First-principles data

(001) tetragonal intermetallic PtPd2 surface in I4/mmm, 11.9 Å slab / PBE / mean distance to the nearest neighbour 2.777 Å / distance between the film's outermost nuclei 9.812 Å / shortest distance between two atoms 2.771 Å
tetragonal silver copper gallium selenide (AgCuGa2Se4) in I-4, neutral V_{Ga} defect (site 2 of 2), cell size N_atoms = 32 / PBE / calculated widest gap near the Fermi level 0.381 eV / calculated gap between filled and empty levels 0.000 eV
ThCr2Si2-type BaPd2As2 in I4/mmm, (100) surface, 6.7 Å film / PBEsol / work function 3.72 eV
TiSi, (001) film, about 10 Å thick / LDA / density of states within about 0.2 eV of the Fermi level 0.831 states/eV per atom
LaFePtSi2 in I-4m2 / MACE-MPA-0 (machine-learned potential) / lowest optical phonon at the zone centre (negative if imaginary) 103.5 cm⁻¹
phenacite-type germanium nitride, neutral O_{i} defect, 28-atom supercell, Ge-rich conditions / r2SCAN (remark: doubtful: it includes the strain energy of another functional's geometry) / formation energy 1.22 eV
zinc-blende GaP in F-43m, neutral O interstitial, 32-atom cell / PBEsol / calculated widest gap near the Fermi level 1.284 eV / calculated gap between filled and empty levels 1.284 eV; vs expt.: undoped GaP (zincblende, F-43m): band gap = 2.25 eV (300 K)
zincblende indium antimonide in F-43m / LDA / formation energy -0.09 eV/atom; vs expt.: formation enthalpy = -30.5 kJ/mol, or -0.158 eV/atom (cubic, 298 K)
rhombohedral platinum telluride (PtTe) in R-3m, Sb_{Te} defect, +1% biaxial strain in the (0001) plane, 1/14 doping / PW91 / density of states within about 0.4 eV of the Fermi level 0.451 states/eV per atom
tetragonal In2Fe2CSe in P4mm, S_{Se} defect, 1 out of 4 / PBEsol / lattice constant a 3.561 Å / lattice constant c 8.108 Å / mean distance from the doped site to its 4 nearest neighbours 2.185 Å / change in volume per atom -0.995 %
(001) cubic indium arsenide surface in Pa-3, 3.7 Å slab / r2SCAN / electron affinity 3.57 eV; vs expt.: InAs (phase not stated): electron affinity = 4.9 eV (vacuum-cleaved surface)
(010) orthorhombic intermetallic Fe3CoPdNi surface in Amm2, 5.5 Å slab / AM05 (remark: doubtful) / density of states within about 0.2 eV of the Fermi level 1.146 states/eV per atom / spin polarisation near the Fermi level -62.48 %
(11-20) trigonal ordered Mg0.5Zn0.5O surface in P3m1, 8.2 Å slab / HSE06@PBE / calculated band gap 3.91 eV; vs expt.: Mg0.5Zn0.5O (alloy): band gap = 4.5 eV (film)
trigonal TiSSe in P3m1 / PBE+D3(BJ) / lattice constant a 3.416 Å / lattice constant c 5.736 Å / density 4.553 g/cm³ / mean distance to the nearest neighbour 2.449 Å / mean spacing of the layers 5.736 Å
rhombohedral ordered In0.5Al0.5P0.5As0.5 in R3m, Si_{In} defect, 1 out of 7 / PBEsol+D3(BJ) / calculated widest gap near the Fermi level 1.029 eV / calculated gap between filled and empty levels 0.000 eV
hexagonal tantalum molybdenum nitride (TaMoN2) in P6_3/mmc, O_{N} defect, 25% O doping / PBE / density of states within about 0.4 eV of the Fermi level 0.285 states/eV per atom
La2Ni2Pd2Zn3Ge3 in P-3m1 / PBEsol / density 8.285 g/cm³ / mean distance to the nearest neighbour 2.648 Å / lattice constant a 5.343 Å / lattice constant c 8.286 Å / mean distance from Pd to its 6 nearest neighbours 2.583 Å / mean distance from Ni to its 6 nearest neighbours 2.583 Å
monoclinic ordered In0.6Al0.4As0.8Sb0.2 in Cm / optB88-vdW (remark: doubtful: it includes the strain energy of another functional's geometry) / formation energy -0.28 eV/atom
hexagonal LiY3S3Se2 in P-62m / PBE / formation energy -1.54 eV/atom
rhombohedral nickel(II) telluride in R-3m, 2D sheet, N = 3 layers / PBE+D3(BJ) / calculated band gap 0.00 eV
trigonal NbSSe in P-3m1, 2D sheet, N = 3 layers / PBE+D3(BJ) / cleavage energy 0.56 J/m2
cubic ordered Mg0.5Zn0.5In2S4 in F-43m / PBE / mean electron effective mass 0.13 m_e
rutile SnO2 in P42/mnm, (100) surface, 9.7 Å film / PBE / surface energy 1.06 J/m2
Ga2TeSe in R3m, sheet, 2 layers / PBE+D3(BJ) / cleavage energy 0.32 J/m2
Sc2InN3 in P-3m1, (10-10) surface, 8.4 Å film / rev-vdW-DF2 / ionization energy 3.94 eV
rock-salt HfN in Fm-3m, (001) surface, 11.2 Å film / LDA / work function 2.64 eV; vs expt.: HfN (Fm-3m): work function = 3.7 eV
Cu3Au-type Cu3Pt / MEAM (force field) / volume 12.7 Å³/atom
Mg5S3Se2 in Cm, (010) surface, 6.1 Å film / r2SCAN / electron affinity 2.80 eV
(100) orthorhombic hafnium oxide surface in Pca2_1, 7.8 Å slab / HSE06@PBE / electron affinity 2.52 eV; vs expt.: HfO2 (phase not stated): electron affinity = 2.7 eV
(001) orthorhombic bismuth selenochloride surface in Pnma, 11.2 Å slab / HSE06@PBE / calculated band gap 2.40 eV
L12 Ni3Fe in Pm-3m / RPBE / density of states within about 0.4 eV of the Fermi level 0.795 states/eV per atom / spin polarisation near the Fermi level -60.32 % / largest spin moment on one atom 2.994 μB; vs expt.: ordered moment = 3 μB (for Fe, ordered alloy, approximate value, neutron scattering)
(100) tetragonal intermetallic Zr2Ni2In surface in P4/mbm, 3.6 Å slab / PBE / density of states within about 0.2 eV of the Fermi level 1.284 states/eV per atom